We ran r2SCAN+rVV10 on MoVTe$_{4}$ (P-3m1, trigonal) ((0001)-plane biaxial strain: +2%, cell clamped out of plane) and found that its magnetization M is 0.2 μB/atom.

When CoNi$_{4}$Fe$_{3}$ (I4/mmm, tetragonal) (cell parameters taken from CoPt$_{4}$Fe$_{3}$) is calculated with rev-vdW-DF2 (remark: doubtful), the magnetization M is 1.6 μB/atom.

When Co9InSn2 (P-3m1) (on the lattice of Co9AuSn2) is calculated with HSE06, the magnetization M is 1.4 μB/atom.

When Co$_{3}$Pt$_{2}$ (P-3m1, trigonal) (-0.75% (0001) biaxial strain) is calculated with WC, the magnetization M is 1.1 μB/atom.

We ran HSE06 on AuCu3-type UPb$_{3}$ (Pm-3m, cubic) (remark: not the ground state; doubtful: the cell isn't fully relaxed) and found that its magnetization M is 0.8 μB/atom.

When FeCoO$_{4}$ (Imm2, orthorhombic) is calculated with HSE06, the magnetization M is 0.2 μB/atom.

We ran vdW-DF2 on Ba5V5O14 (P-3m1) and found that its magnetization M is 0.2 μB/atom.

When Ca$_{2}$MnSbO$_{6}$ (C2/m, monoclinic) is calculated with HSE06 (remark: not the ground state), the magnetization M is 0.4 μB/atom.